Computed values

compound  space group  method  E_form [eV/atom]
Ir2VO7  Pnma  r2SCAN+rVV10  -1.41
In2SnO5  C2/c  r2SCAN+rVV10  -1.89
CdFe2Te4  Pc  DFT (r2SCAN)  -0.15
MgCdSi  P3  DFT (r2SCAN)  0.01
CaIrO3F  Pnn2  DFT (r2SCAN)  -2.07
La4NiSb5  Pmm2  r2SCAN+rVV10  -1.24
CsW2O2N3  P321  HSEsol  -1.04
InSn3Sb  C2/m  r2SCAN+rVV10  -0.02
Cu3Te4Cl4  Cmce  r2SCAN+rVV10  -0.45
AsF  P21  r2SCAN+rVV10  -1.52
MoNiIrSi2  Pnma  DFT (r2SCAN)  -0.39
BaYNiO4  Pmmm  r2SCAN+U  -2.63
Pd3C2  P-1  DFT (r2SCAN)  0.10
V2ZnB3  Cmcm  DFT (PBEsol)  -0.64
CoCO3F  P-1  r2SCAN+U+rVV10  -1.55
SrLaAl  P2/m  DFT (r2SCAN)  -0.29